First-principles data

[PET-OMAD-S (machine-learned potential)] rhombohedral Al5Ga2 [#166]: Hill-averaged shear modulus GH = 23.08 GPa, aggregate Young's modulus Y (VRH) = 62.70 GPa, single-crystal elastic constant C11 = 107.5 GPa, single-crystal elastic constant C12 = 56.96 GPa, single-crystal elastic constant C13 = 56.32 GPa, single-crystal elastic constant C33 = 109.9 GPa
[r2SCAN] tetragonal ordered AlSb0.5As0.5 [#115]: Hill-averaged shear modulus GH = 37.82 GPa, aggregate Young's modulus Y (VRH) = 94.91 GPa, energy of mixing ΔE_mix (reference states: AlAs and AlSb, both in space group F-43m) = 39.81 meV/atom, Poisson's ratio (Voigt–Reuss–Hill average) = 0.255, isotropic aggregate VP = 5.367 km/s, S-wave velocity of the polycrystalline material = 3.079 km/s
[MACE-MPA-0+D3(BJ) (machine-learned potential)] trigonal ordered KSnAs0.5Sb0.5 [#156]: Hill-averaged shear modulus GH = 15.89 GPa, aggregate Young's modulus Y (VRH) = 40.59 GPa, single-crystal elastic constant C11 = 52.42 GPa, single-crystal elastic constant C12 = 21.09 GPa, single-crystal elastic constant C13 = 20.82 GPa, single-crystal elastic constant C33 = 43.63 GPa
[PET-OMat-S (machine-learned potential)] hexagonal ordered FeSn0.5Ge0.5 [#187]: Hill-averaged shear modulus GH = 62.48 GPa, aggregate Young's modulus Y (VRH) = 154.6 GPa, single-crystal elastic constant C11 = 193.9 GPa, single-crystal elastic constant C12 = 77.25 GPa, single-crystal elastic constant C13 = 34.99 GPa, single-crystal elastic constant C33 = 203.2 GPa
[MACE-MPA-0 (machine-learned potential)] orthorhombic In2N5Sc2Y [#44]: Hill-averaged shear modulus GH = 104.1 GPa, aggregate Young's modulus Y (VRH) = 257.2 GPa, frequency of the highest optical mode at Γ in the computed cell = 557.9 cm-1, energy of mixing ΔE_mix (reference states: Sc3In2N5 and Y3In2N5, both in space group Immm) = 13.82 meV/atom, Poisson's ratio (Voigt–Reuss–Hill average) = 0.235, isotropic aggregate VP = 6.953 km/s
[SevenNet-l3i5 (machine-learned potential)] trigonal Ca9GeO3Sn2 [#164]: Hill-averaged shear modulus GH = 33.26 GPa, aggregate Young's modulus Y (VRH) = 83.77 GPa, frequency of the highest optical mode at Γ in the computed cell = 305.8 cm-1, energy of mixing ΔE_mix (reference states: Ca3SnO and Ca3GeO, both in space group Pm-3m) = 0.460 meV/atom
[PET-MAD-S 1.6 (machine-learned potential)] PbSiGe18 [Pm]: Hill-averaged shear modulus GH = 34.05 GPa, aggregate Young's modulus Y (VRH) = 85.57 GPa, frequency of the highest optical mode at Γ in the computed cell = 380.9 cm-1, energy of mixing ΔE_mix (reference states: SiGe9 and PbGe9, both in space group R3m) = -0.076 meV/atom, Poisson's ratio (Voigt–Reuss–Hill average) = 0.257, isotropic aggregate VP = 4.386 km/s
[rVV10] ScGe2SbTe5 [P3m1]: Hill-averaged shear modulus GH = 21.50 GPa, aggregate Young's modulus Y (VRH) = 54.97 GPa, single-crystal elastic constant C11 = 76.98 GPa, single-crystal elastic constant C12 = 22.62 GPa, single-crystal elastic constant C13 = 26.95 GPa, single-crystal elastic constant C33 = 65.71 GPa
[EAM (force field)] PdNi3 [P4/mmm]: Hill-averaged shear modulus GH = 60.68 GPa, aggregate Young's modulus Y (VRH) = 161.2 GPa, single-crystal elastic constant C11 = 259.7 GPa, single-crystal elastic constant C12 = 81.53 GPa, single-crystal elastic constant C13 = 134.3 GPa, single-crystal elastic constant C33 = 188.2 GPa
[PBE] trigonal Al3As2Ga3PSb3 [#157]: Hill-averaged shear modulus GH = 34.28 GPa, aggregate Young's modulus Y (VRH) = 85.58 GPa, frequency of the highest optical mode at Γ in the computed cell = 357.4 cm-1, energy of mixing ΔE_mix (reference states: GaAlAsSb and GaAlPSb, both in space group P3m1) = -1.308 meV/atom, Poisson's ratio (Voigt–Reuss–Hill average) = 0.248, Vickers hardness (empirical model) = 5.176 GPa
[PET-OMAD-S (machine-learned potential)] orthorhombic ordered WGe0.5Si1.5 [#38]: Hill-averaged shear modulus GH = 161.3 GPa, aggregate Young's modulus Y (VRH) = 384.4 GPa
[MACE-MPA-0 (machine-learned potential)] cubic BaNbO6SrTi [#216]: Hill-averaged shear modulus GH = 88.98 GPa, aggregate Young's modulus Y (VRH) = 225.7 GPa, frequency of the highest optical mode at Γ in the computed cell = 666.7 cm-1, energy of mixing ΔE_mix (reference states: Sr2TiNbO6 and Ba2TiNbO6, both in space group I4/m) = 8.344 meV/atom, Poisson's ratio (Voigt–Reuss–Hill average) = 0.268, isotropic aggregate VP = 7.000 km/s
[PET-OMat-S (machine-learned potential)] YPb2VO6 [Amm2]: Hill-averaged shear modulus GH = 19.66 GPa, aggregate Young's modulus Y (VRH) = 52.80 GPa, Poisson's ratio (Voigt–Reuss–Hill average) = 0.343, isotropic aggregate VP = 3.512 km/s, S-wave velocity of the polycrystalline material = 1.718 km/s, Debye temperature from elastic wave velocities = 227.0 K
[MACE-MPA-0 (machine-learned potential)] orthorhombic ordered YTa0.5Nb0.5O4 [#71]: Hill-averaged shear modulus GH = 72.06 GPa, aggregate Young's modulus Y (VRH) = 188.9 GPa, frequency of the highest optical mode at Γ in the computed cell = 758.0 cm-1, Poisson's ratio (Voigt–Reuss–Hill average) = 0.311, isotropic aggregate VP = 6.690 km/s, S-wave velocity of the polycrystalline material = 3.505 km/s
[PET-MAD-S 1.6+D3(BJ) (machine-learned potential)] orthorhombic ordered Hf0.5Zr0.5SiS [#74]: Hill-averaged shear modulus GH = 89.42 GPa, aggregate Young's modulus Y (VRH) = 219.1 GPa, frequency of the highest optical mode at Γ in the computed cell = 395.5 cm-1, energy of mixing ΔE_mix (reference states: ZrSiS and HfSiS, both in space group P4/nmm) = -1.388 meV/atom, Poisson's ratio (Voigt–Reuss–Hill average) = 0.225, isotropic aggregate VP = 6.216 km/s
[SevenNet-l3i5 (machine-learned potential)] tetragonal Al3NiRu [#107]: Hill-averaged shear modulus GH = 41.33 GPa, aggregate Young's modulus Y (VRH) = 113.1 GPa, single-crystal elastic constant C11 = 179.7 GPa, single-crystal elastic constant C12 = 133.5 GPa, single-crystal elastic constant C13 = 117.3 GPa, single-crystal elastic constant C33 = 193.3 GPa
[MACE-MPA-0 (machine-learned potential)] monoclinic Ge2Ni2PdPtSi2 [#6]: Hill-averaged shear modulus GH = 57.18 GPa, aggregate Young's modulus Y (VRH) = 151.0 GPa, frequency of the highest optical mode at Γ in the computed cell = 354.9 cm-1, energy of mixing ΔE_mix (reference states: PtPdNi2Ge4 and PtPdNi2Si4, both in space group Pm) = 10.25 meV/atom
[PET-OMAD-S (machine-learned potential)] cubic GaMgRuZr [#216]: Hill-averaged shear modulus GH = 35.17 GPa, aggregate Young's modulus Y (VRH) = 96.45 GPa, single-crystal elastic constant C11 = 146.0 GPa, single-crystal elastic constant C12 = 114.2 GPa, single-crystal elastic constant C44 = 59.40 GPa, Poisson's ratio (Voigt–Reuss–Hill average) = 0.371
[PET-MAD-S 1.6 (machine-learned potential)] Zn4CdS4Se [Cm]: Hill-averaged shear modulus GH = 28.42 GPa, aggregate Young's modulus Y (VRH) = 74.90 GPa, frequency of the highest optical mode at Γ in the computed cell = 326.3 cm-1, energy of mixing ΔE_mix (reference states: Cd5S4Se and Zn5S4Se, both in space group Imm2) = 7.895 meV/atom, Poisson's ratio (Voigt–Reuss–Hill average) = 0.318, isotropic aggregate VP = 4.841 km/s
[PET-OMAD-S (machine-learned potential)] AgInI2 [I4/mcm]: Hill-averaged shear modulus GH = 7.53 GPa, aggregate Young's modulus Y (VRH) = 20.30 GPa, single-crystal elastic constant C11 = 30.84 GPa, single-crystal elastic constant C12 = 17.93 GPa, single-crystal elastic constant C13 = 17.82 GPa, single-crystal elastic constant C33 = 31.63 GPa
[PET-OMat-S (machine-learned potential)] β-tin(IV) nitride: Hill-averaged shear modulus GH = 29.68 GPa, aggregate Young's modulus Y (VRH) = 81.66 GPa, single-crystal elastic constant C11 = 148.2 GPa, single-crystal elastic constant C12 = 99.36 GPa, single-crystal elastic constant C13 = 64.47 GPa, single-crystal elastic constant C33 = 240.3 GPa [measured: Sn3N4 (γ, spinel, Fd-3m): shear modulus 64 GPa (nanoindentation)]
[PET-OMAD-S (machine-learned potential)] trigonal ordered Ga0.75Al0.25As0.75Sb0.25 [#156]: Hill-averaged shear modulus GH = 32.61 GPa, aggregate Young's modulus Y (VRH) = 82.68 GPa, single-crystal elastic constant C11 = 104.3 GPa, single-crystal elastic constant C12 = 41.25 GPa, single-crystal elastic constant C13 = 28.91 GPa, single-crystal elastic constant C33 = 127.6 GPa
[PET-OMAD-S (machine-learned potential)] Li2AlInSe4 [I-4]: Hill-averaged shear modulus GH = 14.87 GPa, aggregate Young's modulus Y (VRH) = 39.14 GPa, frequency of the highest optical mode at Γ in the computed cell = 362.7 cm-1, energy of mixing ΔE_mix (reference states: LiInSe2 and LiAlSe2, both in space group I-42d) = -0.521 meV/atom, Poisson's ratio (Voigt–Reuss–Hill average) = 0.316, isotropic aggregate VP = 3.708 km/s
[PBE] cubic ordered Mg0.25Zn0.75O [#215]: Hill-averaged shear modulus GH = 42.12 GPa, aggregate Young's modulus Y (VRH) = 113.6 GPa, energy of mixing ΔE_mix (reference states: ZnO and MgO, both in space group F-43m) = -9.046 meV/atom